We ran RPBE//r²SCAN+rVV10 on the reaction Si3H8(g) + H* → Si2H5* + SiH4(g) (exchange with a surface group; the molecule's Si atom gives one of its own H atoms to the leaving group, and takes the surface's) at a surface Si atom on H-covered Si(111) (1.15 nm² cell) (remark: not checked against measurements) and found that its adsorption energy prior to reaction (negative values indicate binding) is 0.16 eV, its final-state energy with the by-product desorbed, referenced to the isolated reactants is 0.03 eV, its ΔE_rxn from separated reactants to products still adsorbed on the surface is 0.15 eV and its gaseous product desorption energy is -0.12 eV.

When the reaction SiH3Cl(g) → SiH2Cl* + H* (dissociative adsorption; SiH2Cl goes to the Ge atom and H to the Si atom) at the two atoms of one dimer (bare Si and bare Ge) on hydrogen-passivated (2×1) reconstruction of the silicon (001) surface, outside the reaction site (2.36 nm² cell) is calculated with ωB97M-V//r²SCAN+rVV10 (remark: not checked against measurements), the adsorption energy prior to reaction, negative for binding is -0.50 eV and the E_rxn (product vs. separated reactants) is -2.30 eV.

When the reaction (O)2Hf(C5H5)(NMe2)* + H2O → (O)2Hf(C5H5)(OH)* + HNMe2 (co-reactant's ligand exchange; following O-H* + HfCp(NMe2)3 → O-Hf(C5H5)(NMe2)2* + HNMe2 and then O-H* + O-Hf(C5H5)(NMe2)2* → (O)2Hf(C5H5)(NMe2)* + HNMe2; the grafted Hf is bonded to three O of the surface) on hydroxylated m-HfO2(-111), OH_t = 2.3 nm⁻² and OH_br = 2.3 nm⁻² (t = terminal, br = bridging) (1.31 nm² cell) is calculated with r²SCAN+rVV10 (remark: not checked against measurements), the adsorption energy prior to reaction, negative for binding is -1.30 eV, the energy change on going from the separated reactants to the separated products is -0.58 eV, the reaction energy at the most stable site found, from separated reactants to separated products is -0.72 eV, the reaction energy to the adsorbed product state, referenced to the separated reactants, before desorption is -1.87 eV and the product desorption energy is 1.29 eV.

When the etch step (*N)2(*NH)Si(CH3) + HF(g) → (*N)2SiF(CH3)···*NH2 (HF adding across the Si-N back bond (to *NH)) on β-Si3N4(0001) with 6.0 NH2 and 6.0 NH per nm² (1.50 nm² cell) is calculated with RPBE//r²SCAN+rVV10 (remark: not checked against measurements), the pre-reaction adsorption energy (negative = favorable) is -0.44 eV, the energy of reaction (infinitely separated reactants to product) is 1.07 eV and the reaction energy from separated reactants to product at the most favorable site found is 1.03 eV.

We ran RPBE//r²SCAN+rVV10 on the reaction SiH3(g) + H* → SiH4(g) (abstraction by a radical) at a surface C atom at a step's edge on H-covered 4H-SiC(0001) surface with steps one bilayer high (2.62 nm² cell) (remark: not checked against measurements) and found that its adsorption energy prior to reaction, negative for binding is 0.08 eV, its energy change on going from the separated reactants to the separated products is 0.37 eV, its reaction energy to the adsorbed product state, referenced to the separated reactants, before desorption is 0.49 eV and its product desorption energy is -0.12 eV.

We ran ωB97M-V//r²SCAN+rVV10 on the etch step (*O)3Si(OH) + HF(g) → (*O)2SiF(OH) + *OH (HF breaking the Si-O back bond, with a neighbouring group of the surface as the proton's relay) on α-cristobalite SiO2(101) with 4.9 single silanols per nm² (1.63 nm² cell) (remark: not checked against measurements) and found that its pre-reaction adsorption energy, negative for a bound state is -0.63 eV, its product energy with respect to the separated reactants is 0.24 eV and its reaction energy from the separated reactants to the product, at the best site found is -0.41 eV.

We ran RPBE//r²SCAN+rVV10 on the etch step CH3F(g) → CH3 (on 1 O) + F (on 2 Sr) (CH3F breaking its C-F bond) on bare SrO-terminated tetragonal SrTiO3(001) (1.21 nm² cell) (remark: not checked against measurements) and found that its pre-reaction adsorption energy, negative for a bound state is -0.03 eV and its product energy with respect to the separated reactants is -1.34 eV.

We ran HSE06-D3(BJ)//r²SCAN+rVV10 on the reaction O-H* + AlMe2Cl → O-AlMeCl* + CH4 (first ligand exchange) on hydroxylated m-ZrO2(001) with 7.5 bridging OH groups per nm² (1.07 nm² cell) (remark: not checked against measurements) and found that its adsorption energy prior to reaction, negative for binding is -2.36 eV, its energy change on going from the separated reactants to the separated products is -2.41 eV, its reaction energy at the most stable site found, from separated reactants to separated products is -3.91 eV, its reaction energy to the adsorbed product state, referenced to the separated reactants, before desorption is -2.61 eV and its product desorption energy is 0.20 eV.

When the reaction N-H* + MoO2Cl2 → N-MoO2Cl* + HCl (first ligand exchange) on AlN (10-10) surface, NH2:Al = 1:1 and H:N = 1:1 in the top layer, NH2 on Al and H on N (0.93 nm² cell) is calculated with ωB97M-V//r²SCAN+rVV10 (remark: not checked against measurements), the adsorption energy prior to reaction, negative for binding is -1.68 eV, the energy change on going from the separated reactants to the separated products is -0.26 eV, the reaction energy at the most stable site found, from separated reactants to separated products is -0.50 eV, the reaction energy to the adsorbed product state, referenced to the separated reactants, before desorption is -1.37 eV and the product desorption energy is 1.11 eV.

When the reaction H2S → SH* + H* (dissociative adsorption) on Ru(0001), with a quarter layer of O in hcp hollows (2×2) (1.01 nm² cell) is calculated with rev-vdW-DF2//r²SCAN+rVV10 (remark: not checked against measurements), the adsorption energy prior to reaction, negative for binding is -1.27 eV, the E_rxn (product vs. separated reactants) is -0.98 eV and the reaction energy at the most stable site found, from separated reactants to product is -1.81 eV.

We ran HSE06-D3(BJ)//r²SCAN+rVV10 with a CCSD(T) cluster correction on the reaction SnCl2(g) + H* → SnHCl2* (insertion in a surface bond) at a surface Ge atom on Ge(110):H (1.36 nm² cell) (remark: not checked against measurements) and found that its adsorption energy prior to reaction, negative for binding is -0.68 eV and its E_rxn (product vs. separated reactants) is -0.71 eV.